Computed values

* Ti substituting for Hf in a TiN(111)/monoclinic HfO<sub>2</sub>(001)/TiN(111) stack, 2.8 Å from the electrode's outer plane at interface 1, at a site bonded to 6 O, 6.3×10¹³ per cm²: r2SCAN (remark: one site in one model; only its sign was checked against measurements) shift in electron barrier height (positive if the EWF increases) 0.13 eV
* Ti<sub>5</sub>Si<sub>3</sub> (pentatitanium trisilicide) (P6<sub>3</sub>/mcm), vacancy-mediated Zn diffusion, on Ti's site, paired with a vacancy of Ti, rich limits set by the pure elements or spontaneous vacancies, ignoring other compounds: optB86b-vdW on r²SCAN geometries (remark: the same calculation in r2SCAN missed its lab check; diffusion in real samples may be far faster) activation energy for diffusion including vacancy formation in the titanium-rich limit 5.03 eV, activation energy for diffusion including vacancy formation in the silicon-rich limit 3.79 eV